Simulation summary

1. MoCoSi in Pnma, (100) surface, 12.1 Å film: PBE E_surf 3.09 J m⁻²
2. beta-Ga2O3 in C2/m, (100) surface, 18.2 Å film: PBE E_surf 0.47 J m⁻²
3. orthorhombic ordered Hf0.5Ti1.5N in Amm2, (010)-oriented surface, slab thickness = 3.5 Å: PET-MAD-S 1.6 (machine-learned potential) E_surf 2.37 J m⁻²
4. orthorhombic ordered Ga0.8Al0.2Bi in Imm2, (100)-oriented surface, slab thickness = 9.0 Å: PET-OMat-S (machine-learned potential) E_surf 0.32 J m⁻²
5. cubic Ru in Fm-3m, (311)-oriented surface, slab thickness = 9.2 Å: optB88-vdW (remark: doubtful: it includes the strain energy of another functional's geometry) E_surf 3.15 J m⁻²
6. PdNiSi2 in Pmn21, (100) surface, 8.5 Å film: PBE E_surf 1.50 J m⁻²
7. GeSiO4 in P21212, (010) surface, 7.0 Å film: PBE E_surf 1.13 J m⁻²
8. rutile MgF2 in P42/mnm, (001)-oriented surface, slab thickness = 6.2 Å: PET-MAD-S 1.6 (machine-learned potential) E_surf 1.10 J m⁻²
9. alpha-cristobalite SiO2 in P41212, (100) surface, 7.5 Å film: rigid-ion Morse (force field) E_surf 1.63 J m⁻² [observed: SiO2 (amorphous): mean surface energy 0.259 J/m² (296 K, surface in air, HF solution calorimetry)]
10. orthorhombic Ag2S in Cmcm, (100)-oriented surface, slab thickness = 6.9 Å: PBE E_surf 0.26 J m⁻²
11. YAlO3 in R-3c, (11-20) surface, 10.5 Å film: PBE (remark: doubtful: it includes the strain energy of another functional's geometry) E_surf 1.26 J m⁻²
12. bcc Fe, (111)-oriented surface, slab thickness = 4.9 Å: MACE-MPA-0 (machine-learned potential) E_surf 2.68 J m⁻² [observed: Fe (δ, Im-3m): mean surface energy 1.91 J/m² (at melting point, in argon, zero creep)]
13. tetragonal CaMnSi in P4/nmm, (100)-oriented surface, slab thickness = 5.8 Å: PBE (remark: doubtful: it includes the strain energy of another functional's geometry) E_surf 1.25 J m⁻²
14. half-Heusler TiNiSi, (110)-oriented surface, slab thickness = 5.9 Å: r2SCAN (remark: doubtful: it includes the strain energy of another functional's geometry) E_surf 2.57 J m⁻²
15. orthorhombic LiTaO3 in Cmcm, (100)-oriented surface, slab thickness = 9.9 Å: PBEsol E_surf 0.20 J m⁻²
16. monoclinic PtNiGe2 in P21/m, (010)-oriented surface, slab thickness = 7.3 Å: r2SCAN+rVV10 (remark: doubtful: it includes the strain energy of another functional's geometry) E_surf 1.67 J m⁻²
17. HfSiO4 in I41/amd, (110) surface, 4.7 Å film: PBE E_surf 1.18 J m⁻²
18. MgSiAs2 in Pna21, (010) surface, 4.2 Å film: PET-OMAD-S (machine-learned potential) E_surf 0.58 J m⁻²
19. PbBi in P21/m, (010) surface, 17.9 Å film: PBEsol E_surf 0.41 J m⁻²
20. monoclinic CoSb2 in P21/c, (001)-oriented surface, slab thickness = 5.8 Å: MACE-MPA-0 (machine-learned potential) E_surf 0.77 J m⁻²
21. orthorhombic In2GaAs2Sb in Imm2, (010)-oriented surface, slab thickness = 19.3 Å: LDA (remark: doubtful: it includes the strain energy of another functional's geometry) E_surf 0.69 J m⁻²
22. TaNO in C2/m, (001) surface, 12.9 Å film: PBE E_surf 1.06 J m⁻²
23. cubic PbGe in F-43m, (110)-oriented surface, slab thickness = 13.6 Å: PET-OMat-S (machine-learned potential) E_surf 0.47 J m⁻²
24. breithauptite (NiSb) in P63/mmc, (10-10)-oriented surface, slab thickness = 13.7 Å: LDA E_surf 1.25 J m⁻²